With DFT (LDA), we obtain for MgZnO2 (Pmn21) a relative energy E_rel (reference: Pm ordering) of -0.857 meV per atom.
Calculations on Sn4SSe3 (P-1) with MACE-MPA-0 (machine-learned potential) (remark: doubtful: it includes the strain energy of another functional's geometry) yield a relative energy E_rel (reference: Pm ordering) of -0.798 meV per atom.
Calculations on SnGe3Se4 (P-1) with PET-OMat-S (machine-learned potential) (remark: doubtful: it includes the strain energy of another functional's geometry) yield a relative energy E_rel (reference: Pm ordering) of -1.506 meV per atom.
With DFT-PBEsol, we obtain for WHfO5 (C2/m) (Cm order with 71% unlike pairs) (remark: doubtful) a relative energy E_rel (reference: Pm ordering) of -39.01 meV per atom.
Calculations on Ga3AlAs4 (Cc) with PET-OMat-S (machine-learned potential) yield a relative energy E_rel (reference: Pm ordering) of 0.021 meV per atom.
Calculations on TiZrPbCaO6 (Aem2) with DFT-PBEsol yield a relative energy E_rel (reference: Pm ordering) of 0.442 meV per atom.
Calculations on AlGaN2 (R3m) (R3m order with 50% unlike pairs) with DFT (r2SCAN) (remark: doubtful: it includes the strain energy of another functional's geometry) yield a relative energy E_rel (reference: Pm ordering) of 0.761 meV per atom.
With WC, we obtain for Al3GaN4 (Cm) (Cm order with 42% unlike pairs) (remark: doubtful: it includes the strain energy of another functional's geometry) a relative energy E_rel (reference: Pm ordering) of 0.396 meV per atom.
Calculations on MoSeTe (Amm2) with DFT-PBEsol (remark: doubtful: it includes the strain energy of another functional's geometry) yield a relative energy E_rel (reference: Pm ordering) of 8.224 meV per atom.
Calculations on ScInGaAlN4 (P1) (P1 order with 56% unlike pairs) with PET-OMAD-S (machine-learned potential) yield a relative energy E_rel (reference: Pm ordering) of -1.330 meV per atom.
With DFT-PBEsol, we obtain for Al2In2As2SbP (P1) (P1 order with 67% unlike pairs) (remark: doubtful: it includes the strain energy of another functional's geometry) a relative energy E_rel (reference: Pm ordering) of -6.645 meV per atom.
Calculations on NbTa2CN2 (Cm) (Cm order with 67% unlike pairs) with optB88-vdW (remark: doubtful: it includes the strain energy of another functional's geometry) yield a relative energy E_rel (reference: Pm ordering) of 4.993 meV per atom.
Calculations on In2SeS (Amm2) with r²SCAN+rVV10 (remark: doubtful: it includes the strain energy of another functional's geometry) yield a relative energy E_rel (reference: Pm ordering) of 3.107 meV per atom.
Calculations on Mg4SSe3 (Cm) (Cm order with 46% unlike pairs) with DFT-PBE (remark: doubtful: it includes the strain energy of another functional's geometry) yield a relative energy E_rel (reference: Pm ordering) of -0.160 meV per atom.
Calculations on GaAlAs2 (Pmc2_1) with DFT-PBEsol yield a relative energy E_rel (reference: Pm ordering) of 0.872 meV per atom.
With hybrid DFT (HSE06), we obtain for In8As5Sb3 (Pmm2) (Pmm2 order with 54% unlike pairs) (remark: doubtful: it includes the strain energy of another functional's geometry) a relative energy E_rel (reference: Pm ordering) of 0.592 meV per atom.
With WC, we obtain for NbTaC (P2/m) (remark: doubtful: it includes the strain energy of another functional's geometry) a relative energy E_rel (reference: Pm ordering) of 1.517 meV per atom.
With DFT-PBE, we obtain for GaIn3P3As (Imm2) (Imm2 order with 42% unlike pairs) a relative energy E_rel (reference: Pm ordering) of 0.306 meV per atom.
With DFT-PBE, we obtain for Al2RhRu (P2/m) (P4/mmm order) a relative energy E_rel (reference: Pm ordering) of 3.566 meV per atom.
With PBE0, we obtain for TaSbO5 (P1) (P1 order with 33% unlike pairs) (remark: doubtful: it includes the strain energy of another functional's geometry) a relative energy E_rel (reference: Pm ordering) of -13.50 meV per atom.